RbAu5 (space group P6/mmm), +5.4% shear strain between [1-100] and [11-20] by PET-OMAD-S (machine-learned potential) => energy relative to the unstrained cell 5.702 meV/atom, shear stress 1.592 GPa